B3LYP-D4/C-PCM run on third transition state in the aqueous cleavage of the Si-O bond of Si(NH2)(OH)2-OSiH3 (a cluster model of silicon oxynitride) by H3PO4, 3 further explicit waters, etchant at 1 mol/L, associative path; at this point: Si-O breaks finished: Si-O distance (bond to the leaving group) = 2.366 Å, magnitude of the imaginary frequency = 97 cm-1
ωB97X-D3(BJ) run on gaseous SiOF, name: fluorooxosilicon finished: Si-O distance = 1.520 Å, Si-F distance = 1.592 Å, F-Si-O angle = 127 degrees